Computed values

Within PET-OMat-S (machine-learned potential), MoZrN2 (#38) is found to have an energy of formation of -0.99 eV/atom.

Within DFT (r2SCAN), In2SiGeO7 (#74) is found to have an energy of formation of -2.12 eV/atom.

Within RPA@r2SCAN, WRh4 (I4/mmm) is found to have an energy of formation of -0.07 eV/atom.

Ag2POF5 (Imm2) was studied in hybrid DFT (HSE06), where its energy of formation equals -1.91 eV/atom.

Within DFT-LDA, AlCoPtTa (#99) is found to have an energy of formation of -0.68 eV/atom.

Within PBEsol+SOC, ThHfCl8 (#119) (remark: doubtful: it includes the strain energy of another functional's geometry) is found to have an energy of formation of -1.96 eV/atom.

CdSiN2 (#122) was studied in DFT (r2SCAN), where its energy of formation equals -0.75 eV/atom.

Within optB86b-vdW, Lu4NO3 (#221) is found to have an energy of formation of -2.73 eV/atom.

BiPb2I (#166) was studied in vdW-DF3-opt2 (remark: doubtful: it includes the strain energy of another functional's geometry), where its energy of formation equals -0.33 eV/atom.

M-type TaLuO4 was studied in DFT (PBEsol), where its energy of formation equals -3.31 eV/atom.

Within MS1, Ti6AgGa (P-6m2) (remark: doubtful: it includes the strain energy of another functional's geometry) is found to have an energy of formation of -0.14 eV/atom.

Within DFT (r2SCAN), La2Rb2SSe3 (#156) is found to have an energy of formation of -2.12 eV/atom.

Zn4BeMgS6 (#156) was studied in PET-OMat-S (machine-learned potential), where its energy of formation equals -0.92 eV/atom.

Ga2Pt2CaSr (#164) was studied in AM05, where its energy of formation equals -0.77 eV/atom.

Within r2SCAN+SOC, Ag2RuSc2 (#139) is found to have an energy of formation of -0.47 eV/atom.

AgZn2B (#160) was studied in r2SCAN+SOC (remark: doubtful: it includes the strain energy of another functional's geometry), where its energy of formation equals 0.51 eV/atom.